Computed values

An O atom (bonded to 1 In and 3 Zn; 2.67 Å from the defect) at an O vacancy holding one H (charge -1; as H on metal; the missing O was bonded to 2 In and 2 Zn; nearest metals In at 1.9 Å, Zn at 2.1 Å, Zn at 2.1 Å, In at 2.2 Å and Zn at 3.5 Å) in amorphous In-Zn oxide (In:Zn = 1:2) was studied in r2SCAN (remark: not checked against measurements; a learned potential made the glass; it may ionize in a larger cell; metals trap two of the electrons, and in HSE06 such forms are almost never as stable as charge +1; without the cell's charged background, about 0.2 eV higher per unit of positive charge; with the core hole its sign may differ), where its ΔE_B(O 1s, initial state) with respect to the pristine-film O average equals 0.29 eV and its O 1s binding energy shift in the initial-state approximation, relative to the same atom without the defect equals -0.13 eV.

Within r2SCAN, an O atom (bonded to 3 In; 2.73 Å from the defect) at an O vacancy with one H 4.0 Å away (charge -1; as H on metal; the missing O was bonded to 2 In and 2 Zn; the metals nearest to the vacant site are Ga at 1.6 Å, In at 1.6 Å, Zn at 2.1 Å, Ga at 3.2 Å and Zn at 3.4 Å) in In-Ga-Zn oxide (amorphous, 3:1:1 metal atomic ratio) (remark: not checked against measurements; a learned potential made the glass; it may ionize in a larger cell; metals trap two of the electrons, and in HSE06 such forms are almost never as stable as charge +1; without the cell's charged background, about 0.2 eV higher per unit of positive charge; with the core hole its sign may differ) is found to have a ΔE_B(O 1s, initial state) with respect to the pristine-film O average of -0.52 eV and an O 1s binding energy shift in the initial-state approximation, relative to the same atom without the defect of -0.10 eV.

Within r2SCAN, an O atom (bonded to 1 In, 1 Ga and 1 Zn; 3.41 Å from the defect) at interstitial H (charge -1; as a hydroxyl; nearest metals Zn at 2.4 Å, Ga at 2.5 Å, In at 2.6 Å, Zn at 2.7 Å and Zn at 2.7 Å) in amorphous In-Ga-Zn oxide (In:Ga:Zn = 1:4:1) (remark: not checked against measurements; a learned potential made the glass; it may ionize in a larger cell; metals trap two of the electrons, and in HSE06 such forms are almost never as stable as charge +1; without the cell's charged background, about 0.2 eV higher per unit of positive charge; with the core hole its sign may differ) is found to have a ΔE_B(O 1s, initial state) with respect to the pristine-film O average of -0.48 eV and an O 1s binding energy shift in the initial-state approximation, relative to the same atom without the defect of -0.46 eV.

An O atom (bonded to 3 Ga; 3.28 Å from the defect) at interstitial H (charge -1; as a hydroxyl; nearest metals Zn at 2.5 Å, Ga at 2.5 Å, Ga at 2.5 Å, Ga at 2.6 Å and Ga at 2.8 Å) in a-GaZnO (Ga:Zn = 5:1) was studied in r2SCAN (remark: not checked against measurements; a learned potential made the glass; metals trap two of the electrons; includes a lasting rearrangement of the glass; without the cell's charged background, about 0.2 eV higher per unit of positive charge; with the core hole its sign may differ), where its ΔE_B(O 1s, initial state) with respect to the pristine-film O average equals -0.08 eV and its O 1s binding energy shift in the initial-state approximation, relative to the same atom without the defect equals 0.12 eV.

An O atom (bonded to 3 In; to 4 In without the defect; 2.65 Å from the defect) at an O vacancy (charge +2; the missing O was bonded to 3 In; nearest metals In at 2.0 Å, In at 2.3 Å, Zn at 3.3 Å, In at 3.3 Å and In at 3.6 Å) in amorphous In-Zn oxide (In:Zn = 2:1) was studied in r2SCAN (remark: not checked against measurements; a learned potential made the glass; the structure isn't a minimum in HSE06; includes a lasting rearrangement of the glass; without the cell's charged background, about 0.2 eV higher per unit of positive charge; with the core hole its sign may differ), where its ΔE_B(O 1s, initial state) with respect to the pristine-film O average equals -0.25 eV and its O 1s binding energy shift in the initial-state approximation, relative to the same atom without the defect equals -0.03 eV.

An O atom (bonded to 3 In and 1 Ga; 3.82 Å from the defect) at interstitial H (charge +1; as a hydroxyl; nearest metals In at 2.5 Å, In at 2.7 Å, In at 2.7 Å, In at 2.8 Å and In at 2.9 Å) in a-InGaO (In:Ga = 2:1) was studied in r2SCAN (remark: not checked against measurements; a learned potential made the glass; without the cell's charged background, about 0.2 eV higher per unit of positive charge; with the core hole its sign may differ), where its ΔE_B(O 1s, initial state) with respect to the pristine-film O average equals 0.84 eV and its O 1s binding energy shift in the initial-state approximation, relative to the same atom without the defect equals 0.09 eV.

An O atom (bonded to 2 In and 1 Ga; to 2 In and 2 Ga without the defect; 2.48 Å from the defect) at an O vacancy with one H 3.7 Å away (charge -1; as H on metal; the missing O was bonded to 2 In and 1 Ga; the metals nearest to the vacant site are In at 2.0 Å, In at 2.0 Å, In at 3.4 Å, In at 3.4 Å and In at 3.5 Å) in a-InGaO (In:Ga = 3:1) was studied in r2SCAN (remark: not checked against measurements; a learned potential made the glass; metals trap two of the electrons, and in HSE06 such forms are almost never as stable as charge +1; without the cell's charged background, about 0.2 eV higher per unit of positive charge; with the core hole its sign may differ), where its ΔE_B(O 1s, initial state) with respect to the pristine-film O average equals -0.24 eV and its O 1s binding energy shift in the initial-state approximation, relative to the same atom without the defect equals -0.66 eV.

An O atom (bonded to 2 In and 1 Ga; 3.38 Å from the defect) at an O vacancy (charge +2; the missing O was bonded to 2 In and 1 Zn; nearest metals Zn at 1.9 Å, In at 1.9 Å, In at 2.3 Å, In at 3.1 Å and In at 3.2 Å) in In-Ga-Zn oxide (amorphous, 4:1:1 metal atomic ratio) was studied in r2SCAN (remark: not checked against measurements; a learned potential made the glass; without the cell's charged background, about 0.2 eV higher per unit of positive charge; with the core hole its sign may differ), where its ΔE_B(O 1s, initial state) with respect to the pristine-film O average equals -0.10 eV and its O 1s binding energy shift in the initial-state approximation, relative to the same atom without the defect equals -0.27 eV.

An O atom (bonded to 1 In, 1 Ga and 2 Zn; 3.03 Å from the defect) at an O vacancy holding two H (charge +2; as one H on metal and a hydroxyl; the missing O was bonded to 2 In and 2 Zn; nearest metals In at 2.1 Å, In at 2.2 Å, Zn at 2.6 Å, Zn at 3.1 Å and Zn at 3.2 Å) in amorphous In-Ga-Zn oxide (In:Ga:Zn = 2:1:3) was studied in r2SCAN (remark: not checked against measurements; a learned potential made the glass; without the cell's charged background, about 0.2 eV higher per unit of positive charge; with the core hole its sign may differ), where its ΔE_B(O 1s, initial state) with respect to the pristine-film O average equals 1.17 eV and its O 1s binding energy shift in the initial-state approximation, relative to the same atom without the defect equals 0.39 eV.

An O atom (bonded to 1 Ga and 3 Zn; 3.48 Å from the defect) at an O vacancy (charge +2; the missing O was bonded to 2 Ga and 1 Zn; nearest metals Zn at 2.1 Å, Ga at 2.1 Å, Ga at 2.5 Å, Ga at 3.1 Å and Ga at 3.7 Å) in amorphous Ga-Zn oxide (Ga:Zn = 1:1) was studied in r2SCAN (remark: not checked against measurements; a learned potential made the glass; includes a lasting rearrangement of the glass; without the cell's charged background, about 0.2 eV higher per unit of positive charge; with the core hole its sign may differ), where its ΔE_B(O 1s, initial state) with respect to the pristine-film O average equals 0.08 eV and its O 1s binding energy shift in the initial-state approximation, relative to the same atom without the defect equals 0.27 eV.

Within r2SCAN, an O atom (bonded to 2 In and 1 Ga; 1.96 Å from the defect) at an O vacancy (charge +2; the missing O was bonded to 1 In and 2 Ga; nearest metals In at 2.3 Å, Ga at 2.3 Å, Ga at 2.4 Å, In at 2.9 Å and In at 3.4 Å) in In-Ga-Zn oxide (amorphous, 3:2:1 metal atomic ratio) (remark: not checked against measurements; a learned potential made the glass; includes a lasting rearrangement of the glass; without the cell's charged background, about 0.2 eV higher per unit of positive charge; with the core hole its sign may differ) is found to have a ΔE_B(O 1s, initial state) with respect to the pristine-film O average of 0.07 eV and an O 1s binding energy shift in the initial-state approximation, relative to the same atom without the defect of 0.54 eV.

An O atom (bonded to 3 In; 3.83 Å from the defect) at interstitial H (charge -1; as H on metal; nearest metals In at 1.9 Å, In at 2.0 Å, In at 2.9 Å, In at 3.3 Å and In at 3.4 Å) in amorphous In2O3 was studied in r2SCAN (remark: not checked against measurements; a learned potential made the glass; the structure isn't a minimum in HSE06; usually not the lowest form at this charge; without the cell's charged background, about 0.2 eV higher per unit of positive charge; with the core hole its sign may differ), where its ΔE_B(O 1s, initial state) with respect to the pristine-film O average equals -0.64 eV and its O 1s binding energy shift in the initial-state approximation, relative to the same atom without the defect equals -0.01 eV.

Within r2SCAN, an O atom (bonded to 3 Ga; 3.33 Å from the defect) at interstitial H (charge -1; as a hydroxyl; nearest metals Ga at 2.5 Å, Ga at 2.6 Å, Ga at 2.9 Å, Ga at 3.2 Å and Ga at 3.2 Å) in amorphous-phase Ga2O3 (remark: not checked against measurements; a learned potential made the glass; it may ionize in a larger cell; metals trap two of the electrons; without the cell's charged background, about 0.2 eV higher per unit of positive charge; with the core hole its sign may differ) is found to have a ΔE_B(O 1s, initial state) with respect to the pristine-film O average of -0.60 eV and an O 1s binding energy shift in the initial-state approximation, relative to the same atom without the defect of -0.15 eV.

An O atom (bonded to 1 In, 2 Ga and 1 Zn; 3.80 Å from the defect) at interstitial H (charge -1; as a hydroxyl; nearest metals Ga at 2.5 Å, In at 2.7 Å, Ga at 2.9 Å, In at 2.9 Å and Ga at 3.1 Å) in In-Ga-Zn oxide (amorphous, 2:3:1 metal atomic ratio) was studied in r2SCAN (remark: not checked against measurements; a learned potential made the glass; metals trap two of the electrons, and in HSE06 such forms are almost never as stable as charge +1; without the cell's charged background, about 0.2 eV higher per unit of positive charge; with the core hole its sign may differ), where its ΔE_B(O 1s, initial state) with respect to the pristine-film O average equals 0.27 eV and its O 1s binding energy shift in the initial-state approximation, relative to the same atom without the defect equals -0.07 eV.

Within r2SCAN, an O atom (bonded to 1 Ga and 2 Zn; 3.40 Å from the defect) at interstitial H (charge +1; as a hydroxyl; nearest metals Ga at 2.5 Å, Zn at 2.5 Å, Zn at 2.8 Å, Ga at 3.0 Å and Zn at 3.3 Å) in a-GaZnO (Ga:Zn = 1:2) (remark: not checked against measurements; a learned potential made the glass; includes a lasting rearrangement of the glass; without the cell's charged background, about 0.2 eV higher per unit of positive charge; with the core hole its sign may differ) is found to have a ΔE_B(O 1s, initial state) with respect to the pristine-film O average of -0.40 eV and an O 1s binding energy shift in the initial-state approximation, relative to the same atom without the defect of 0.17 eV.

Within r2SCAN, an O atom (bonded to 2 In and 2 Zn; 2.78 Å from the defect) at an O vacancy with one H 2.3 Å away (charge -1; as H on metal; the missing O was bonded to 1 In and 2 Ga; the metals nearest to the vacant site are Ga at 1.5 Å, Zn at 1.6 Å, Zn at 2.3 Å, Ga at 2.5 Å and Ga at 3.0 Å) in amorphous InGaZnO4 (remark: not checked against measurements; a learned potential made the glass; metals trap two of the electrons, and in HSE06 such forms are almost never as stable as charge +1; without the cell's charged background, about 0.2 eV higher per unit of positive charge; with the core hole its sign may differ) is found to have a ΔE_B(O 1s, initial state) with respect to the pristine-film O average of -0.32 eV and an O 1s binding energy shift in the initial-state approximation, relative to the same atom without the defect of -0.40 eV.

An O atom (bonded to 2 In, 1 Ga and 1 Zn; 2.54 Å from the defect) at an O vacancy holding one H (charge +1; as H on metal; the missing O was bonded to 3 In and 1 Ga; nearest metals Ga at 1.7 Å, In at 2.4 Å, In at 2.4 Å, In at 2.8 Å and Zn at 3.5 Å) in In-Ga-Zn oxide (amorphous, 5:1:6 metal atomic ratio) was studied in r2SCAN (remark: not checked against measurements; a learned potential made the glass; without the cell's charged background, about 0.2 eV higher per unit of positive charge; with the core hole its sign may differ), where its ΔE_B(O 1s, initial state) with respect to the pristine-film O average equals 0.12 eV and its O 1s binding energy shift in the initial-state approximation, relative to the same atom without the defect equals 0.15 eV.

An O atom (bonded to 2 Ga and 1 Zn; to 3 Ga and 1 Zn without the defect; 2.20 Å from the defect) at an O vacancy (charge 0; the missing O was bonded to 3 Ga; nearest metals Ga at 1.3 Å, Ga at 1.8 Å, Ga at 2.9 Å, Zn at 3.4 Å and Ga at 3.5 Å) in a-GaZnO (Ga:Zn = 2:1) was studied in r2SCAN (remark: not checked against measurements; a learned potential made the glass; includes a lasting rearrangement of the glass; with the core hole its sign may differ), where its ΔE_B(O 1s, initial state) with respect to the pristine-film O average equals 0.27 eV and its O 1s binding energy shift in the initial-state approximation, relative to the same atom without the defect equals 0.25 eV.

Within r2SCAN, an O atom (bonded to 1 In and 2 Ga; 2.95 Å from the defect) at an O vacancy holding one H (charge -1; as H on metal; the missing O was bonded to 1 In and 2 Ga; nearest metals Ga at 1.7 Å, Ga at 1.9 Å, In at 2.2 Å, In at 3.2 Å and Ga at 3.5 Å) in a-InGaO (In:Ga = 1:2) (remark: not checked against measurements; a learned potential made the glass; the structure isn't a minimum in HSE06; metals trap two of the electrons, and in HSE06 such forms are almost never as stable as charge +1; without the cell's charged background, about 0.2 eV higher per unit of positive charge; with the core hole its sign may differ) is found to have a ΔE_B(O 1s, initial state) with respect to the pristine-film O average of 0.19 eV and an O 1s binding energy shift in the initial-state approximation, relative to the same atom without the defect of -0.01 eV.

An O atom (bonded to 4 In; 2.60 Å from the defect) at an O vacancy with one H 2.8 Å away (charge -1; as H on metal; the missing O was bonded to 3 In; the metals nearest to the vacant site are In at 1.5 Å, In at 1.9 Å, In at 2.3 Å, In at 2.8 Å and In at 3.4 Å) in a-InZnO (In:Zn = 5:1) was studied in r2SCAN (remark: not checked against measurements; a learned potential made the glass; metals trap two of the electrons, and in HSE06 such forms are almost never as stable as charge +1; without the cell's charged background, about 0.2 eV higher per unit of positive charge; with the core hole its sign may differ), where its ΔE_B(O 1s, initial state) with respect to the pristine-film O average equals -0.36 eV and its O 1s binding energy shift in the initial-state approximation, relative to the same atom without the defect equals -0.22 eV.

An O atom (bonded to 2 In and 1 Zn; to 2 In, 1 Ga and 1 Zn without the defect; 3.10 Å from the defect) at interstitial H (charge +1; as a hydroxyl; nearest metals Zn at 2.5 Å, In at 2.7 Å, Zn at 2.7 Å, In at 2.8 Å and In at 3.5 Å) in amorphous In-Ga-Zn oxide (In:Ga:Zn = 2:1:2) was studied in r2SCAN (remark: not checked against measurements; a learned potential made the glass; includes a lasting rearrangement of the glass; without the cell's charged background, about 0.2 eV higher per unit of positive charge; with the core hole its sign may differ), where its ΔE_B(O 1s, initial state) with respect to the pristine-film O average equals -0.61 eV and its O 1s binding energy shift in the initial-state approximation, relative to the same atom without the defect equals -0.38 eV.

Within r2SCAN, an O atom (bonded to 1 Ga and 3 Zn; 3.80 Å from the defect) at interstitial H (charge -1; as a hydroxyl; nearest metals Zn at 2.4 Å, Zn at 2.5 Å, Zn at 2.6 Å, Zn at 2.6 Å and Zn at 2.8 Å) in a-GaZnO (Ga:Zn = 1:5) (remark: not checked against measurements; a learned potential made the glass; it may ionize in a larger cell; metals trap two of the electrons, and in HSE06 such forms are almost never as stable as charge +1; includes a lasting rearrangement of the glass; without the cell's charged background, about 0.2 eV higher per unit of positive charge; with the core hole its sign may differ) is found to have a ΔE_B(O 1s, initial state) with respect to the pristine-film O average of -0.05 eV and an O 1s binding energy shift in the initial-state approximation, relative to the same atom without the defect of -0.39 eV.

An O atom (bonded to 2 In and 1 Ga; 2.96 Å from the defect) at an O vacancy with one H 2.7 Å away (charge -1; as H on metal; the missing O was bonded to 1 In, 1 Ga and 1 Zn; the metals nearest to the vacant site are Zn at 1.8 Å, In at 1.8 Å, In at 2.8 Å, In at 2.9 Å and Ga at 3.1 Å) in In-Ga-Zn oxide (amorphous, 4:2:3 metal atomic ratio) was studied in r2SCAN (remark: not checked against measurements; a learned potential made the glass; metals trap two of the electrons, and in HSE06 such forms are almost never as stable as charge +1; without the cell's charged background, about 0.2 eV higher per unit of positive charge; with the core hole its sign may differ), where its ΔE_B(O 1s, initial state) with respect to the pristine-film O average equals 0.02 eV and its O 1s binding energy shift in the initial-state approximation, relative to the same atom without the defect equals -0.04 eV.

An O atom (bonded to 3 In; 3.56 Å from the defect) at interstitial H (charge -1; as a hydroxyl; nearest metals Ga at 2.3 Å, In at 2.6 Å, In at 2.7 Å, Ga at 2.7 Å and Ga at 2.7 Å) in a-InGaO (In:Ga = 1:1) was studied in r2SCAN (remark: not checked against measurements; a learned potential made the glass; metals trap two of the electrons, and in HSE06 such forms are almost never as stable as charge +1; includes a lasting rearrangement of the glass; without the cell's charged background, about 0.2 eV higher per unit of positive charge; with the core hole its sign may differ), where its ΔE_B(O 1s, initial state) with respect to the pristine-film O average equals -0.24 eV and its O 1s binding energy shift in the initial-state approximation, relative to the same atom without the defect equals 0.18 eV.

Within r2SCAN, an O atom (bonded to 1 In, 1 Ga and 1 Zn; to 1 In, 1 Ga and 2 Zn without the defect; 1.73 Å from the defect) at an O vacancy (charge 0; the missing O was bonded to 1 In and 2 Zn; nearest metals Zn at 1.9 Å, Zn at 2.0 Å, Ga at 2.7 Å, In at 2.7 Å and Zn at 3.5 Å) in In-Ga-Zn oxide (amorphous, 1:1:2 metal atomic ratio) (remark: not checked against measurements; a learned potential made the glass; with the core hole its sign may differ) is found to have a ΔE_B(O 1s, initial state) with respect to the pristine-film O average of 0.02 eV and an O 1s binding energy shift in the initial-state approximation, relative to the same atom without the defect of 0.50 eV.

Within r2SCAN, an O atom (bonded to 2 In and 1 Ga; 2.63 Å from the defect) at interstitial H (charge -1; as H on metal; nearest metals Ga at 1.7 Å, In at 1.8 Å, Ga at 2.3 Å, In at 2.8 Å and Ga at 3.6 Å) in amorphous In-Ga oxide (In:Ga = 1:5) (remark: not checked against measurements; a learned potential made the glass; usually not the lowest form at this charge; without the cell's charged background, about 0.2 eV higher per unit of positive charge; with the core hole its sign may differ) is found to have a ΔE_B(O 1s, initial state) with respect to the pristine-film O average of -0.73 eV and an O 1s binding energy shift in the initial-state approximation, relative to the same atom without the defect of -0.09 eV.

Within r2SCAN, an O atom (neighbours Zn at 1.98 Å (which has 4 O), Zn at 1.98 Å (3 O), Zn at 2.08 Å (6 O), In at 2.23 Å (6 O); 2.5 Å from the defect) at an O vacancy holding one H (charge -1; as H on metal; the missing O was bonded to 1 In and 3 Zn; nearest metals Zn at 2.2 Å, Zn at 2.2 Å, Zn at 2.2 Å, In at 2.3 Å and Zn at 2.7 Å) in amorphous In-Zn oxide (In:Zn = 1:1) (remark: not checked against measurements; a learned potential made the glass; it may ionize in a larger cell; metals trap two of the electrons, and in HSE06 such forms are almost never as stable as charge +1; without the cell's charged background, about 0.2 eV higher per unit of positive charge; with the core hole its sign may differ) is found to have a ΔE_B(O 1s, initial state) with respect to the pristine-film O average of 0.06 eV and an O 1s binding energy shift in the initial-state approximation, relative to the same atom without the defect of 0.40 eV.

An O atom (bonded to 2 In, 1 Ga and 1 Zn; 3.30 Å from the defect) at an O vacancy holding two H (charge 0; as two H on metals; the missing O was bonded to 1 In, 2 Ga and 1 Zn; nearest metals Ga at 1.7 Å, Zn at 1.8 Å, In at 2.2 Å, Ga at 3.1 Å and In at 3.7 Å) in In-Ga-Zn oxide (amorphous, 2:1:1 metal atomic ratio) was studied in r2SCAN (remark: not checked against measurements; a learned potential made the glass; with the core hole its sign may differ), where its ΔE_B(O 1s, initial state) with respect to the pristine-film O average equals 0.11 eV and its O 1s binding energy shift in the initial-state approximation, relative to the same atom without the defect equals -0.39 eV.

An O atom (bonded to 1 In, 1 Ga and 2 Zn; 2.91 Å from the defect) at an O vacancy (charge +2; the missing O was bonded to 1 In, 2 Ga and 1 Zn; nearest metals In at 2.1 Å, Zn at 2.3 Å, Ga at 2.4 Å, Ga at 2.4 Å and In at 2.8 Å) in In-Ga-Zn oxide (amorphous, 1:3:2 metal atomic ratio) was studied in r2SCAN (remark: not checked against measurements; a learned potential made the glass; without the cell's charged background, about 0.2 eV higher per unit of positive charge; with the core hole its sign may differ), where its ΔE_B(O 1s, initial state) with respect to the pristine-film O average equals 0.32 eV and its O 1s binding energy shift in the initial-state approximation, relative to the same atom without the defect equals 0.39 eV.

An O atom (bonded to 4 Zn; 2.97 Å from the defect) at interstitial H (charge -1; as a hydroxyl; nearest metals Zn at 2.5 Å, Zn at 2.5 Å, Zn at 2.5 Å, Zn at 2.8 Å and Ga at 3.2 Å) in amorphous In-Ga-Zn oxide (In:Ga:Zn = 1:1:4) was studied in r2SCAN (remark: not checked against measurements; a learned potential made the glass; it may ionize in a larger cell; metals trap two of the electrons, and in HSE06 such forms are almost never as stable as charge +1; without the cell's charged background, about 0.2 eV higher per unit of positive charge; with the core hole its sign may differ), where its ΔE_B(O 1s, initial state) with respect to the pristine-film O average equals 0.23 eV and its O 1s binding energy shift in the initial-state approximation, relative to the same atom without the defect equals -0.18 eV.

An O atom (bonded to 1 Ga and 2 Zn; 2.95 Å from the defect) at interstitial H (charge -1; as a hydroxyl; nearest metals Zn at 2.3 Å, Zn at 2.4 Å, Zn at 2.6 Å, Ga at 2.8 Å and Ga at 3.5 Å) in In-Ga-Zn oxide (amorphous, 1:2:1 metal atomic ratio) was studied in r2SCAN (remark: not checked against measurements; a learned potential made the glass; metals trap two of the electrons, and in HSE06 such forms are almost never as stable as charge +1; includes a lasting rearrangement of the glass; without the cell's charged background, about 0.2 eV higher per unit of positive charge; with the core hole its sign may differ), where its ΔE_B(O 1s, initial state) with respect to the pristine-film O average equals -0.46 eV and its O 1s binding energy shift in the initial-state approximation, relative to the same atom without the defect equals -0.26 eV.

An O atom (bonded to 2 In and 1 Zn; 2.55 Å from the defect) at an O vacancy with one H 2.4 Å away (charge -1; as H on metal; the missing O was bonded to 2 In, 1 Ga and 1 Zn; the metals nearest to the vacant site are In at 1.5 Å, In at 1.8 Å, Zn at 2.6 Å, Ga at 2.9 Å and Zn at 3.7 Å) in In-Ga-Zn oxide (amorphous, 5:1:3 metal atomic ratio) was studied in r2SCAN (remark: not checked against measurements; a learned potential made the glass; it may ionize in a larger cell; metals trap two of the electrons, and in HSE06 such forms are almost never as stable as charge +1; without the cell's charged background, about 0.2 eV higher per unit of positive charge; with the core hole its sign may differ), where its ΔE_B(O 1s, initial state) with respect to the pristine-film O average equals -0.67 eV and its O 1s binding energy shift in the initial-state approximation, relative to the same atom without the defect equals 0.10 eV.